Within DFT-r2SCAN, NiPd6Zn2 (P42/mnm) is found to have a plasma frequency of 3.81 eV, a Fermi velocity v_F (rms) of 4.47 ×10⁵ m/s, a product of resistivity and mean free path of 18.3 ×10⁻¹⁶ Ω m², a lowest free-carrier plasma energy of 3.15 eV, a highest plasma frequency ω_p in any direction of 4.10 eV and a ρλ along the most favorable axis of 17.8 ×10⁻¹⁶ Ω m².
CaCuGa4 (Cmcm) was studied in DFT-r2SCAN, where its absolute value of the nuclear quadrupole coupling constant of copper equals 0.783 MHz and its highest Cu NQR frequency equals 0.431 MHz.
Within DFT-r2SCAN, La3Pt8Ge3 (C2/m) (remark: metallic, and in good metals electrons carry most of the heat) is found to have a B/G ratio of 3.52, a longitudinal sound velocity v_L of 3.72 km/s, a transverse sound velocity of 1.69 km/s, an average sound velocity of 1.91 km/s, a Debye temperature (Θ_D) of 211 K and an amorphous limit of the lattice thermal conductivity of 0.55 W m-1 K-1.
Sr2Cu3AgSn4 (P-4m2) was studied in DFT-r2SCAN, where its PDOS(E_F) of strontium 4d orbitals per eV per atom of Sr equals 0.35, its PDOS(E_F) of copper 3d orbitals per eV per atom of Cu equals 0.12, its PDOS(E_F) of silver 4d orbitals per eV per atom of Ag equals 0.082, its PDOS(E_F) of tin 5s orbitals per eV per atom of Sn equals 0.065 and its PDOS(E_F) of tin 5p orbitals per eV per atom of Sn equals 0.51.